Computed values

- Nb8In (I4/mmm), (110) surface, 13.9 Å slab: rMS-RPBEl work function 4.35 eV